Simulation summary

Formula  Symmetry  Theory  Result
monoclinic GaCu₂Ni₂  C2/m  DFT (r2SCAN)  elastic tensor component C46 -16.4 GPa
monoclinic SnCuYSe₃  P2₁/m  DFT (r2SCAN)  Vzz(Y) -1.57 ×10²¹ V/m²; η of the EFG at Y 0.88; Vzz(Cu) 1.83 ×10²¹ V/m²; η of the EFG at Cu 0.33; size of the Cu NMR quadrupolar coupling CQ 9.74 MHz; position of the highest-frequency peak in the copper NQR spectrum 4.96 MHz
tetragonal IrRh₃Sc₄  I4/mmm  DFT (r2SCAN)  calculated Eg^SOC 0.00 eV
monoclinic Ti₄CSb  C2/c  DFT (r2SCAN)  lightness (L*) 75; redness (a*) 0.00; CIELAB b* 3; chroma in the CIE L*a*b* colour space 3
benitoite-type ZrBaSi₃O₉  -  DFT (r2SCAN)  size of the Zr NMR quadrupolar coupling CQ 0.315 MHz; position of the highest-frequency peak in the zirconium NQR spectrum 0.094 MHz; Vzz(Si) 2.61 ×10²¹ V/m²; η of the EFG at Si 0.53
orthorhombic ZrAg₂CaF₈  Pmmm  DFT (r2SCAN)  Vzz(Zr) -8.78 ×10²¹ V/m²; η of the EFG at Zr 0.80; size of the Zr NMR quadrupolar coupling CQ 37.4 MHz; position of the highest-frequency peak in the zirconium NQR spectrum 10.2 MHz
cubic Rh₃MnH₄  Pm3̄m  DFT (r2SCAN)  real part ε1 of the complex permittivity for 633 nm light 2.4; optical dielectric constant (imaginary part, 633 nm) 26
triclinic CoCu₃F₈  P1  r2SCAN+U shifted to the HSE06 gap  direct absorption edge (α = 1 μm⁻¹) 2.90 eV; calculated offset of the absorption onset above the band gap 0.01 eV; direct absorption edge (α = 10 μm⁻¹) 3.25 eV; direct optical absorption coefficient α at λ = 589 nm 0.00 per μm; ideal solar cell efficiency for a 0.5 μm thick absorber with direct absorption only 5.6 %